DFT results

Task: estimate the PBEsol+DMFT result for V2InN (space group R-3m).
Answer: maximum dynamically screened moment of a d shell in the paramagnetic state 0.385 Bohr magnetons, largest unscreened (instantaneous) d-shell local moment 1.877 Bohr magnetons and m*/m_band 1.419

Task: estimate the PBEsol result for TaRu2Al3 (space group P4mm).
Answer: ρ(300 K) 46.6 μΩ·cm

Q: What does PBEsol give for Zr2Si2TeSe (space group P4mm)?
A: The N(E) within ~0.2 eV of E_F is 0.092 states/eV per atom, the Hill shear modulus is 65.46 GPa, the Young's modulus E in the Hill approximation is 156.9 GPa, the c11 is 219.3 GPa, the c12 is 56.29 GPa and the c13 is 58.69 GPa.

Task: estimate the PBEsol result for hexagonal BaPtCu₄ (space group P6̄m2, No. 187).
Answer: c33 191.4 GPa, c44 48.77 GPa, directionally averaged bare plasma frequency 3.675 eV, in-plane Drude plasma frequency 3.305 eV, intraband plasma energy for polarisation parallel to the c axis 4.321 eV and orientationally averaged ρλ figure of merit 22.29 10⁻¹⁶ Ω m²